Calculated properties

When a Hf atom (in C6H18HfMgN3O; bonded to O and 3 N) of the adsorbed product of the step Mg-O-H* + Hf(NMe2)4 → Mg-O-Hf(NMe2)3* + HNMe2 (earlier: MgCp2 binds at O-H and loses Cp as CpH, then H2O replaces the grafted group's Cp with OH, releasing CpH) on (101) surface of α-cristobalite SiO2 with a single-silanol density of 4.9 nm⁻² (coverage 0.61 per nm²) is calculated with HSE06 ΔSCF on r2SCAN+rVV10 geometries (remark: its lab check passed, but had no case like this; its calibration, in a metal, may not carry over; the product may have lower forms; less sure for a transition metal in a compound), the Hf 4f7/2 binding energy (referenced to the vacuum level of the adsorbate-free surface, calibrated to one measured line) is 20.90 eV. When the reaction H2S(g) → SH* + H* (dissociative adsorption) at two neighbouring rebonded atoms at a step's foot (bare Si and bare Si) on 2×1-reconstructed Si(001) with rebonded SB steps, otherwise H-terminated (4.73 nm² cell) is calculated with RPBE//r2SCAN+rVV10 (remark: r2SCAN+rVV10 missed its lab check on barriers; a lower path may exist; the saddle may be that of another motion), the activation barrier from the adsorbed state is 0.02 eV, the apparent activation energy (TS relative to the separated reactants) is -0.31 eV and the reverse activation energy is 2.13 eV. We ran LAK on r2SCAN geometries on an O atom (bonded to 2 In, 1 Ga and 1 Zn; 3.55 Å from the defect) at an O vacancy holding one H (charge -1; as H on metal; the missing O was bonded to 2 In and 2 Ga; nearest metals In at 1.5 Å, Zn at 1.7 Å, In at 2.3 Å, Ga at 2.8 Å and Ga at 3.7 Å) in amorphous In-Ga-Zn oxide (In:Ga:Zn = 4:2:3) (remark: such values missed their lab check; a learned potential made the glass; metals trap two of the electrons, and in HSE06 such forms are almost never as stable as charge +1) and found that its electric quadrupole coupling constant C_Q of the O-17 nucleus is 2.09 MHz. We ran r2SCAN on HSE06 geometries on a substitutional nitrogen impurity at the oxygen site in bixbyite In2O3 (No. 206) (charge +3, spin 1, about C1 symmetry, nucleus: In with 5 O at 2.09 to 2.19 Å, 3.43 Å from the atom with the most spin) (remark: the isotropic part lacks core polarization) and found that its Fermi contact hyperfine parameter a of ¹¹⁵In is -5.32 MHz and its anisotropic ¹¹⁵In hyperfine interaction constant b (A∥ = a + 2b) is 2.20 MHz. We ran r2SCAN+rVV10 on the reaction Si-H + H2S → Si-SH + H2 of one molecule with one Si-H bond in amorphous SiCN:H dielectric whose H atomic fraction is 39% (represented by Si36N22C28H54) (lowest found in a search over such bonds) (remark: this method missed its lab check on reaction energies; the glass is a bond-switching model) and found that its final-state energy relative to the free reactant molecule and pristine glass (by-product in the gas phase, negative if exoergic) is -0.83 eV. When PF3 adsorbed on Ru/Si-terminated CsCl-type RuSi(110) is calculated with rev-vdW-DF2, the minimum adsorbate–surface P–Ru distance is 2.21 Å and the r(F–P) within the adsorbate is 1.58 Å. We ran r2SCAN-D4//ωB97X-D3(BJ) on electron-impact dissociative attachment of TaH2F3 gas forming TaH2F2 and F⁻ (remark: not checked against measurements) and found that its thermodynamic threshold energy at 0 K is 2.65 eV. When a complex of a vacant oxygen site and a substitutional magnesium impurity at the zinc site in monoclinic ZnGaInO4 (No. 10) (with its cations ordered, on the O site with 3 In + 1 Zn neighbours at a mean 2.12 Å, net spin 0 μB at charge +2 and 1 μB at charge +1) is calculated with r2SCAN + one-dimensional multiphonon theory with HSE06 coupling (remark: one charge is never the lowest (negative U); the pair isn't bound at some charges; such values missed their lab check badly, and real capture can be far faster), the hole trapping cross-section at 300 K, direct multiphonon mechanism, trap charge +1 before capture is 1.1e-21 cm². When tetragonal Al2Pd5Y (No. 139) (r2SCAN structure) is calculated with r2SCAN + SOC, the resistivity–mean free path product for transport along a, constant-λ approximation is 17.3 ×10⁻¹⁶ Ω m², the ρ₀λ product along c (constant mean free path approximation) is 35.3 ×10⁻¹⁶ Ω m² and the resistivity-mean free path product ρλ in the constant-λ approximation (from the orientationally averaged conductivity) is 20.9 ×10⁻¹⁶ Ω m². When C at the Σ9 (221)[1-10] symmetric tilt grain boundary in fcc Ir (1.13 solute atoms per nm²) is calculated with RPBE (remark: the same calculation in r2SCAN missed its lab check), the minimum segregation energy over all sites, relative to the most stable bulk Ir site (negative if bound) is -1.52 eV. When dissociative electron capture by gaseous TiF2(OH)2 to give TiF(OH)2⁻ and atomic fluorine is calculated with B2GP-PLYP-D3(BJ)//ωB97X-D3(BJ) (remark: not checked against measurements), the thermodynamic threshold energy at 0 K is 5.41 eV. We ran PBEsol on tetragonal Pd2CaAs2 (No. 139) (r2SCAN structure) and found that its vF (Fermi-surface average) is 6.93 ×10⁵ m/s.